First-principles data

## initially bare 4H-SiC(11-20), after adsorbing 7.5 S per nm², 1.07 nm² cell
HSE06//r²SCAN+rVV10 results
remark: r2SCAN+rVV10 missed its lab check on level shifts
vacuum level shift relative to the unmodified surface, referenced to the electrostatic potential deep in the slab: 0.33 eV

## Cl-exchanged Ge(111):H (one H per top Ge atom) with 0.8 H per nm² converted to Cl, 1.25 nm² supercell
HSE06//r²SCAN+rVV10 results
remark: r2SCAN+rVV10 missed its lab check on level shifts
vacuum level shift relative to the unmodified surface, referenced to the electrostatic potential deep in the slab: 0.32 eV